{"compound": "SiO2(101) (α-cristobalite, 4.9 single silanols/nm²)", "system": "band of the Si-O stretch of OH bonded to Si (mixed with the motion of the slab's own bonds; the higher in wavenumber of 2 such; 2 modes per cell) at the reacting site after the step O-HfCl3* + H2O → O-HfCl2(OH)* + HCl (earlier: HfCl4 binds at O-H and loses Cl as HCl), computational cell 1.6 nm² in area", "method": "rev-vdW-DF2", "remark": "such values missed their lab check in r2SCAN+rVV10; the product may have lower forms", "intensity-weighted harmonic frequency ΣI_iω_i/ΣI_i [1/cm]": 966}
{"compound": "β-Si3N4(0001) covered with OH (6.0 nm⁻²) and NH (6.0 nm⁻²)", "system": "band of the N-H stretch of hydrogen-bonded NH bonded to two Si (2 modes per cell) at the reacting site before the step O-H* + HfCl4 → O-HfCl3* + HCl, computational cell 1.5 nm² in area", "method": "rev-vdW-DF2", "remark": "such values missed their lab check in r2SCAN+rVV10", "intensity-weighted harmonic frequency ΣI_iω_i/ΣI_i [1/cm]": 3278}
{"compound": "α-Al2O3", "system": "complex of a F dopant on an O site and a C dopant on an Al site, charge +3, C1 symmetry, local vibrational mode: the 3rd highest of 3, mostly of atoms other than the defect's C and F", "method": "HSE06 at r2SCAN's lattice", "remark": "its lab check passed, but had no case like this", "harmonic wavenumber [1/cm]": 1074}
{"compound": "amorphous InGaZnO4 surface carrying 6.9 × 10¹⁴ OH/cm²", "system": "band of the O-H stretch of weakly hydrogen-bonded OH bonded to two Zn (one mode per cell) at the reacting site before the step O-H* + O-SiH3* → (O)2SiH2* + H2 (earlier: SiH3(NiPr2) binds at O-H and loses NiPr2 as HNiPr2), computational cell 1.2 nm² in area", "method": "PBEsol", "remark": "such values missed their lab check in r2SCAN+rVV10; one small patch, and a learned potential made the glass", "harmonic wavenumber [1/cm]": 3484}
{"compound": "bare Mo(110)", "system": "band of the antisymmetric Mo-O stretch of O bonded to C and three Mo (one mode per cell) at the reacting site before the step OMe* → O* + CH3* (earlier: OMe is adsorbed alone), 1.1 nm² cell", "method": "PBEsol", "remark": "such values missed their lab check in r2SCAN+rVV10", "harmonic wavenumber [1/cm]": 321}
{"compound": "Ru(0001) covered by a quarter monolayer of hcp-hollow O in a (2×2) structure", "system": "band of the symmetric Ru-O stretch of O bonded to three Ru and Ti (the lower in wavenumber of 2 such; one mode per cell) at the reacting site after the step TiCl4 → TiCl3* + Cl*, computational cell 1.0 nm² in area", "method": "r2SCAN+rVV10", "remark": "such values missed their lab check in r2SCAN+rVV10; the product may have lower forms", "harmonic wavenumber [1/cm]": 342}
{"compound": "ZnTe", "system": "H interstitial, charge -1, C2v symmetry, local vibrational mode: the highest of 4, an asymmetric Zn-H-Zn stretch", "method": "HSE06 at r2SCAN's lattice", "harmonic wavenumber for a supercell of 64 lattice sites with single-k-point sampling [1/cm]": 1365}
{"compound": "aminated monoclinic HfO2(001), with 3.8 bridging NH2 and 3.8 bridging OH per nm²", "system": "band of the O-H stretch of hydrogen-bonded OH bonded to two Hf (the lower in wavenumber of 2 such; one mode per cell) at the reacting site after the step N-H* + HfCl4 → N-HfCl3* + HCl, 1.1 nm² cell", "method": "PBEsol", "remark": "such values missed their lab check in r2SCAN+rVV10; the product may have lower forms", "harmonic wavenumber [1/cm]": 2479}